First-principles data

Q: What does r2SCAN give for MgPdGa (#62)?
A: The bulk modulus B0 is 92 GPa.

Task: estimate the r2SCAN result for Mg₃V₆C₂N₆ (#162).
Answer: bulk modulus B0 214 GPa

Q: What does r2SCAN give for LuSF (P4/nmm)?
A: The bulk modulus B0 is 122 GPa.

Task: estimate the r2SCAN result for CsTa(BO₃)₂ (#166).
Answer: bulk modulus B0 65 GPa

Task: estimate the r2SCAN result for Na3Sm2(BO3)3 (C2).
Answer: bulk modulus B0 100 GPa

Task: estimate the r²SCAN+rVV10 result for ScBr₃Cl₆ (#148).
Answer: bulk modulus B0 7 GPa

Q: What does r2SCAN give for Tm6UO12 (R-3)?
A: The bulk modulus B0 is 158 GPa.

Task: estimate the r²SCAN+rVV10 result for Ba₂NHI₂ (#14).
Answer: bulk modulus B0 25 GPa